DFT results

LDA predicts that neutral V(Al) (site 2 of 3) in GaAlAs2 in P1, No. 1 (24-atom supercell, elemental reference states) has a formation energy of 3.7 eV.
LDA gives a (101)-oriented surface of L10 PdZn (d_slab = 8.9 Å) an E_vac − EF of 5.0 eV.